r²SCAN+rVV10 predicts that Cs4BrCl3 [No. 65] has a mean Bader basin volume (Cs) of 40.2 Å³, a mean Bader basin volume (Br) of 46.9 Å³ and a mean Bader basin volume (Cl) of 40.2 Å³.